Sc7As3 (I4/mcm): calculated and measured properties

Density
- calculated, r2SCAN meta-GGA: 4.29 g/cm³
- experiment: 4.31 g/cm³ (tetragonal, X-ray density, X-ray diffraction)